one Ru atom on free-standing monolayer 1H-MoSe2 with O in place of one Se of the upper face, at the transition state for passing through | r2SCAN+rVV10 | shortest Ru–Se interatomic distance 2.39 Å | distortion energy of the sheet 5.53 eV